{"formula": "gas-phase reaction Ta(NEt)Cl3 → Ta(NEt)Cl2 + Cl", "xc": "a collision-limit estimate on ωB97M-V//PBE0-D3(BJ)", "remark": "not checked against measurements", "log10 of an upper bound on the high-pressure rate constant in s⁻¹ (200 °C)": -34.7, "log10 of an upper bound on the high-pressure rate constant in s⁻¹ (300 °C)": -25.6, "log10 of an upper bound on the high-pressure rate constant in s⁻¹ (400 °C)": -19.3}
{"formula": "gas-phase reaction Ta(SiH3)Cl4 → Ta(SiH3)Cl3 + Cl", "xc": "a collision-limit estimate on r2SCAN-D4//PBE0-D3(BJ)", "remark": "not checked against measurements", "log10 of an upper bound on the high-pressure rate constant in s⁻¹ (200 °C)": -25.4, "log10 of an upper bound on the high-pressure rate constant in s⁻¹ (300 °C)": -18.1, "log10 of an upper bound on the high-pressure rate constant in s⁻¹ (400 °C)": -12.9}
{"formula": "the gas-phase reaction ZnCpCl → ZnCl + Cp", "xc": "a collision-limit estimate on ωB97M-V//PBE0-D3(BJ)", "remark": "not checked against measurements; unsure, as CCSD(T) disagrees", "log10 of an upper bound on the high-pressure rate constant in s⁻¹ (200 °C)": -11.9, "log10 of an upper bound on the high-pressure rate constant in s⁻¹ (300 °C)": -6.5, "log10 of an upper bound on the high-pressure rate constant in s⁻¹ (400 °C)": -2.6}
{"formula": "the gas-phase reaction Se(iBu)2 → Se(iBu) + iBu", "xc": "a collision-limit estimate on PBE0-D3(BJ)", "remark": "not checked against measurements", "log10 of an upper bound on the high-pressure rate constant in s⁻¹ (200 °C)": -8.6, "log10 of an upper bound on the high-pressure rate constant in s⁻¹ (300 °C)": -3.5, "log10 of an upper bound on the high-pressure rate constant in s⁻¹ (400 °C)": 0.2}
{"formula": "gas-phase reaction Ru(allyl)2 → Ru(allyl) + allyl", "xc": "a collision-limit estimate on r2SCAN-D4//PBE0-D3(BJ)", "remark": "not checked against measurements; a ground state's spin is unsure", "log10 of an upper bound on the high-pressure rate constant in s⁻¹ (200 °C)": -14.1, "log10 of an upper bound on the high-pressure rate constant in s⁻¹ (300 °C)": -8.2, "log10 of an upper bound on the high-pressure rate constant in s⁻¹ (400 °C)": -4.1}
{"formula": "gas-phase reaction GaBr3(NMe3) → GaBr3 + NMe3", "xc": "a collision-limit estimate on ωB97M-V//PBE0-D3(BJ)", "remark": "not checked against measurements", "log10 of an upper bound on the high-pressure rate constant in s⁻¹ (200 °C)": 2.2, "log10 of an upper bound on the high-pressure rate constant in s⁻¹ (300 °C)": 5.1, "log10 of an upper bound on the high-pressure rate constant in s⁻¹ (400 °C)": 7.1}
{"formula": "gas-phase reaction ZnMe(vinyl) → ZnMe + vinyl", "xc": "a collision-limit estimate on CCSD(T)//PBE0-D3(BJ)", "remark": "not checked against measurements", "log10 of an upper bound on the high-pressure rate constant in s⁻¹ (200 °C)": -20.7, "log10 of an upper bound on the high-pressure rate constant in s⁻¹ (300 °C)": -13.9, "log10 of an upper bound on the high-pressure rate constant in s⁻¹ (400 °C)": -9.1}
{"formula": "gas-phase reaction Ru(hfac)3 → Ru(hfac)2 + hfac", "case": "hfac: hexafluoroacetylacetonato", "xc": "a collision-limit estimate on ωB97M(2)//PBE0-D3(BJ)", "remark": "not checked against measurements", "log10 of an upper bound on the high-pressure rate constant in s⁻¹ (200 °C)": -17.8, "log10 of an upper bound on the high-pressure rate constant in s⁻¹ (300 °C)": -10.8, "log10 of an upper bound on the high-pressure rate constant in s⁻¹ (400 °C)": -6.0}
{"formula": "the gas-phase reaction SnF3 → SnF2 + F", "xc": "a collision-limit estimate on ωB97M-V//PBE0-D3(BJ)", "remark": "not checked against measurements", "log10 of an upper bound on the high-pressure rate constant in s⁻¹ (200 °C)": -11.6, "log10 of an upper bound on the high-pressure rate constant in s⁻¹ (300 °C)": -6.7, "log10 of an upper bound on the high-pressure rate constant in s⁻¹ (400 °C)": -3.3}
{"formula": "gas-phase reaction [BH2Me]2 → 2 BH2Me", "xc": "a collision-limit estimate on ωB97M(2)//PBE0-D3(BJ)", "remark": "not checked against measurements", "log10 of an upper bound on the high-pressure rate constant in s⁻¹ (200 °C)": 4.6, "log10 of an upper bound on the high-pressure rate constant in s⁻¹ (300 °C)": 7.1, "log10 of an upper bound on the high-pressure rate constant in s⁻¹ (400 °C)": 8.9}
{"formula": "the gas-phase reaction Nb(tBu)F4 → NbF4 + tBu", "xc": "a collision-limit estimate on r2SCAN-D4//PBE0-D3(BJ)", "remark": "not checked against measurements", "log10 of an upper bound on the high-pressure rate constant in s⁻¹ (200 °C)": -1.7, "log10 of an upper bound on the high-pressure rate constant in s⁻¹ (300 °C)": 1.9, "log10 of an upper bound on the high-pressure rate constant in s⁻¹ (400 °C)": 4.5}
{"formula": "gas-phase reaction Fe(C6H6)(C4H6) → Fe(C6H6) + butadiene", "case": "C4H6: butadiene", "xc": "a collision-limit estimate on PBE0-D3(BJ)", "remark": "not checked against measurements; the functionals disagree widely", "log10 of an upper bound on the high-pressure rate constant in s⁻¹ (200 °C)": -2.8, "log10 of an upper bound on the high-pressure rate constant in s⁻¹ (300 °C)": 1.2, "log10 of an upper bound on the high-pressure rate constant in s⁻¹ (400 °C)": 4.0}
{"formula": "gas-phase reaction [AlMe2(OAc)]2 → 2 AlMe2(OAc)", "xc": "a collision-limit estimate on PBE0-D3(BJ)", "remark": "not checked against measurements", "log10 of an upper bound on the high-pressure rate constant in s⁻¹ (200 °C)": 5.7, "log10 of an upper bound on the high-pressure rate constant in s⁻¹ (300 °C)": 8.0, "log10 of an upper bound on the high-pressure rate constant in s⁻¹ (400 °C)": 9.7}
{"formula": "gas-phase reaction Zr(tBu)(NMe2)3 → Zr(NMe2)3 + tBu", "xc": "a collision-limit estimate on ωB97M(2)//PBE0-D3(BJ)", "remark": "not checked against measurements", "log10 of an upper bound on the high-pressure rate constant in s⁻¹ (200 °C)": -8.7, "log10 of an upper bound on the high-pressure rate constant in s⁻¹ (300 °C)": -3.7, "log10 of an upper bound on the high-pressure rate constant in s⁻¹ (400 °C)": -0.1}
{"formula": "gas-phase reaction AsH2(SH) → AsH2 + SH", "xc": "a collision-limit estimate on ωB97M-V//PBE0-D3(BJ)", "remark": "not checked against measurements", "log10 of an upper bound on the high-pressure rate constant in s⁻¹ (200 °C)": -10.6, "log10 of an upper bound on the high-pressure rate constant in s⁻¹ (300 °C)": -5.7, "log10 of an upper bound on the high-pressure rate constant in s⁻¹ (400 °C)": -2.4}
{"formula": "gas-phase reaction Cr(dmp)3 → Cr(dmp)2 + dmp", "case": "dmp: 3-dimethylaminopropyl", "xc": "a collision-limit estimate on ωB97M(2)//PBE0-D3(BJ)", "remark": "not checked against measurements", "log10 of an upper bound on the high-pressure rate constant in s⁻¹ (200 °C)": 3.5, "log10 of an upper bound on the high-pressure rate constant in s⁻¹ (300 °C)": 6.8, "log10 of an upper bound on the high-pressure rate constant in s⁻¹ (400 °C)": 9.0}